{"formula": "Au3In2", "sg": "P-3m1", "xc": "DFT (r2SCAN)", "volumetric mass density [g cm⁻³]": 12.85, "ΔE vs. competing phases [meV per atom]": 7, "cohesive energy of the solid [eV per atom]": 3.23, "D(E_F) [per eV per atom]": 0.26}
{"formula": "Pt5Se4 (10-2) covered by Sn (110), coincidence cell 2", "xc": "r2SCAN+rVV10", "W_sep [J/m^2]": 1.46, "shortest interfacial contact distance [Å]": 2.62, "interfacial contact potential [eV]": -0.742}
{"formula": "Im-3m Na(110) on Pm-3n Nb3Sn(100), fit 3", "xc": "r2SCAN+rVV10", "W_sep [J/m^2]": 1.26, "shortest interfacial contact distance [Å]": 3.14, "interfacial contact potential [eV]": -1.24}
{"formula": "Ta2B (001) on top of LaYO3 (100)", "xc": "r2SCAN+rVV10 with HSE06 band edges", "remark": "this method failed a lab check: a barrier's change between two metals on one substrate", "electron injection barrier [eV]": 2.20, "hole injection barrier [eV]": 4.15}